First-principles data

formula	symmetry	case	theory	remark	result
hexagonal La2O3	-	strontium-fluorine pair (Sr_{La}–F_{O}), charge +1, spin 1/2, on the O site with 6 La at a mean 2.73 Å, about C1 symmetry, nucleus: La with 7 O at 2.29 to 2.82 Å, 2.82 Å from the atom with the most spin	r2SCAN on HSE06 geometries	a lower, rearranged state exists; the isotropic part lacks core polarization	¹³⁹La isotropic hyperfine coupling constant -20.9 MHz; anisotropic HF constant b of ¹³⁹La (defined by A∥ = a + 2b) 6.95 MHz
amorphous In-Ga-O with In:Ga = 3:1	-	O atom (neighbours Ga at 1.86 Å (which has 4 O), In at 2.14 Å (6 O), In at 2.32 Å (6 O), In at 2.39 Å (6 O)), non-defective cell, melt-quench realization 7, spectrum broadened by 1 eV, photon energies calibrated using the experimental ZnO peak	r2SCAN with a full core hole	not checked against measurements; a learned potential made the glass	σ_peak (O K-edge absorption, 1st of 2 peaks) 1.36 Mb; absolute height of the 2nd of 2 peaks in the oxygen K-edge absorption spectrum 0.86 Mb
C	Fd-3m	Pd on C's site, charge -2, spin 1, about C3v symmetry, nucleus: C with 4 C at 1.52 to 1.55 Å, 4.0 Å from the atom with the most spin, mean of 3 alike	r2SCAN on HSE06 geometries	in a test radical the isotropic part was over 25% off the all-electron value	¹³C Fermi contact term a 12.1 MHz; b(¹³C) (where A∥ = a + 2b) 1.03 MHz
amorphous In-Ga-O with In:Ga = 1:2	-	O atom (bonded to 3 Ga; 3.14 Å from the defect) at interstitial H (charge +1; as a hydroxyl; nearest metals Ga at 2.5 Å, In at 2.6 Å, Ga at 2.7 Å, Ga at 2.8 Å and In at 3.2 Å)	r2SCAN	not checked against measurements; a learned potential made the glass; without the cell's charged background, about 0.2 eV higher per unit of positive charge; with the core hole its sign may differ	O 1s XPS binding energy shift (initial-state approximation) referenced to the mean of all O sites in the defect-free film -0.05 eV; O 1s binding energy shift without final-state effects, relative to the same atom in the absence of the defect 0.11 eV